{"formula": "melt-quenched amorphous InGaZnO₄ (quench rate 3 K/ps)", "case": "O atom (bonded to 1 In, 1 Ga and 2 Zn; 2.96 Å from the defect) at an O vacancy holding one H (charge -1; as H on metal; the missing O was bonded to 2 Ga and 1 Zn; nearest metals Ga at 1.6 Å, Zn at 1.7 Å, Ga at 2.1 Å, Ga at 3.1 Å and Zn at 3.5 Å)", "xc": "HSE06 on r²SCAN geometries", "remark": "such values missed their lab check; a learned potential made the glass; it may ionize in a larger cell; metals trap two of the electrons, and in HSE06 such forms are almost never as stable as charge +1; the sign means little, as η is near 1", "¹⁷O quadrupolar coupling constant C_Q [MHz]": 2.16}
{"formula": "amorphous In-Ga mixed oxide with a molar In-to-Ga ratio of 2:1", "case": "O atom (bonded to 3 Ga; 3.63 Å from the defect) at an O vacancy (charge +2; the missing O was bonded to 3 In and 1 Ga; nearest metals Ga at 2.1 Å, In at 2.4 Å, In at 2.6 Å, Ga at 3.2 Å and In at 3.3 Å)", "xc": "HSE06 on r²SCAN geometries", "remark": "such values missed their lab check; a learned potential made the glass", "¹⁷O quadrupolar coupling constant C_Q [MHz]": 6.22}